{"compound": "NiGeTe", "space_group": "Pmn21", "method": "DFT-r2SCAN", "quadrupole coupling size (Ge) [MHz]": 49.4, "highest NQR line (Ge) [MHz]": 7.99, "field gradient Vzz (Te) [×10²¹ V/m²]": 7.31, "field gradient's asymmetry (Te)": 0.75}
{"compound": "MoIrGa", "space_group": "I4mm, tetragonal", "method": "DFT-r2SCAN", "quadrupole coupling size (Ga) [MHz]": 22.4, "highest NQR line (Ga) [MHz]": 11.2}
{"compound": "NiRh5Zn2B2", "space_group": "P4/mbm", "method": "DFT-r2SCAN", "quadrupole coupling size (Zn) [MHz]": 3.90, "highest NQR line (Zn) [MHz]": 1.15, "field gradient Vzz (B) [×10²¹ V/m²]": 0.49, "field gradient's asymmetry (B)": 0.57, "quadrupole coupling size (B) [MHz]": 0.481, "highest NQR line (B) [MHz]": 0.253}
{"compound": "NiCrV₄O₁₂", "space_group": "P1, triclinic", "method": "r2SCAN+U", "quadrupole coupling size (Cr) [MHz]": 16.6, "highest NQR line (Cr) [MHz]": 8.33}
{"compound": "Sr₂PdCu₆Si", "space_group": "R3̄m, rhombohedral", "method": "DFT-r2SCAN", "quadrupole coupling size (Pd) [MHz]": 186, "highest NQR line (Pd) [MHz]": 55.7, "field gradient Vzz (Cu) [×10²¹ V/m²]": -5.14, "field gradient's asymmetry (Cu)": 0.63, "quadrupole coupling size (Cu) [MHz]": 27.4, "highest NQR line (Cu) [MHz]": 14.6}
{"compound": "Ce₂NiN₂", "space_group": "I4/mmm, tetragonal", "method": "DFT-r2SCAN", "quadrupole coupling size (N) [MHz]": 0.507, "highest NQR line (N) [MHz]": 0.380}
{"compound": "MgGaSb", "space_group": "Pnma", "method": "DFT-r2SCAN", "quadrupole coupling size (Ga) [MHz]": 20.4, "highest NQR line (Ga) [MHz]": 10.2, "field gradient Vzz (Sb) [×10²¹ V/m²]": -5.58, "field gradient's asymmetry (Sb)": 0.33, "quadrupole coupling size (Sb) [MHz]": 73.2, "highest NQR line (Sb) [MHz]": 21.5}
{"compound": "Hf2Zr3TaN6", "space_group": "C2/m", "method": "DFT-r2SCAN", "quadrupole coupling size (Ta) [MHz]": 84.7, "highest NQR line (Ta) [MHz]": 17.1}
{"compound": "Na2Bi(AsO4)(CO3)", "space_group": "P21/m", "method": "DFT-r2SCAN", "quadrupole coupling size (Bi) [MHz]": 223, "highest NQR line (Bi) [MHz]": 37.1, "field gradient Vzz (C) [×10²¹ V/m²]": 4.01, "field gradient's asymmetry (C)": 0.47, "field gradient Vzz (As) [×10²¹ V/m²]": -5.35, "field gradient's asymmetry (As)": 0.68}
{"compound": "NaCa₂LaO₄", "space_group": "P2/m, monoclinic", "method": "DFT-r2SCAN", "quadrupole coupling size (La) [MHz]": 64.3, "highest NQR line (La) [MHz]": 13.8}
{"compound": "ZnGaAlO4", "space_group": "Imma", "method": "DFT-r2SCAN", "quadrupole coupling size (Ga) [MHz]": 11.3, "highest NQR line (Ga) [MHz]": 5.91, "field gradient Vzz (Al) [×10²¹ V/m²]": -0.65, "field gradient's asymmetry (Al)": 0.62, "quadrupole coupling size (Al) [MHz]": 2.29, "highest NQR line (Al) [MHz]": 0.645}
{"compound": "Ti₃TaMn₂", "space_group": "P4/mmm, tetragonal", "method": "DFT-r2SCAN", "quadrupole coupling size (Mn) [MHz]": 11.0, "highest NQR line (Mn) [MHz]": 3.30}
{"compound": "BaPdZrTe3", "space_group": "P21/m", "method": "r2SCAN+rVV10", "quadrupole coupling size (Pd) [MHz]": 32.5, "highest NQR line (Pd) [MHz]": 9.39, "field gradient Vzz (Zr) [×10²¹ V/m²]": -4.12, "field gradient's asymmetry (Zr)": 0.41, "quadrupole coupling size (Zr) [MHz]": 17.5, "highest NQR line (Zr) [MHz]": 5.10}
{"compound": "Rb2TcI5Br", "space_group": "I4mm", "method": "r2SCAN+rVV10", "quadrupole coupling size (Tc) [MHz]": 4.49, "highest NQR line (Tc) [MHz]": 0.748, "field gradient Vzz (Br) [×10²¹ V/m²]": 30.0, "field gradient's asymmetry (Br)": 0.00, "quadrupole coupling size (Br) [MHz]": 224, "highest NQR line (Br) [MHz]": 112}
{"compound": "LaZnGeO", "space_group": "P4/nmm", "method": "DFT-r2SCAN", "quadrupole coupling size (Ge) [MHz]": 3.57, "highest NQR line (Ge) [MHz]": 0.595, "field gradient Vzz (O) [×10²¹ V/m²]": 0.73, "field gradient's asymmetry (O)": 0.00, "quadrupole coupling size (O) [MHz]": 0.451, "highest NQR line (O) [MHz]": 0.135}
{"compound": "C29H20CoN2O3P", "space_group": "C2", "method": "r2SCAN+rVV10", "quadrupole coupling size (Co) [MHz]": 111, "highest NQR line (Co) [MHz]": 23.9, "field gradient Vzz (P) [×10²¹ V/m²]": 0.22, "field gradient's asymmetry (P)": 0.23}